Q: What does DFT (r2SCAN) give for the (105) surface of ThRu2Si2 in I4/mmm?
A: The specific surface energy is 1.88 J/m2.

Task: estimate the DFT (r2SCAN) result for the (11-1) monoclinic TiGeO4 surface in P2/c, #13.
Answer: specific surface energy 0.99 J/m2

Task: estimate the DFT (r2SCAN) result for the (20-21) hexagonal Mo3N2 surface in P6_3/mmc, #194.
Answer: specific surface energy 2.77 J/m2

Task: estimate the r2SCAN+rVV10 result for the (20-1) monoclinic PbCdBr4 surface in P2/c, #13.
Answer: specific surface energy 0.31 J/m2

Q: What does DFT (r2SCAN) give for the (111) monoclinic Sr11GdBi11Cu12MgS36 surface in Pm, #6 (remark: perhaps lowered by a distortion)?
A: The specific surface energy is 0.49 J/m2.

Task: estimate the DFT (r2SCAN) result for the (001) monoclinic Bi2MgS4 surface in C2/m, #12.
Answer: specific surface energy 0.17 J/m2

Task: estimate the DFT (r2SCAN) result for the (102) surface of Ba2As7Br in P21/m.
Answer: specific surface energy 0.24 J/m2

Q: What does DFT (r2SCAN) give for the (001) surface of NiPSe in Pbca (no spin)?
A: The specific surface energy is 0.21 J/m2.

Q: What does DFT (r2SCAN) give for the (111) orthorhombic ZrGeSi surface in Fdd2, #43?
A: The specific surface energy is 1.31 J/m2.

Task: estimate the DFT (r2SCAN) result for the (131) orthorhombic Y2Si3 surface in Cmcm, #63.
Answer: specific surface energy 0.86 J/m2

Task: estimate the DFT (r2SCAN) result for the (0001) hexagonal Ag13Ta12N11 surface in P-6m2, #187.
Answer: specific surface energy 0.88 J/m2

Task: estimate the DFT (r2SCAN) result for the (210) surface of ZrFeSb in F-43m.
Answer: specific surface energy 1.56 J/m2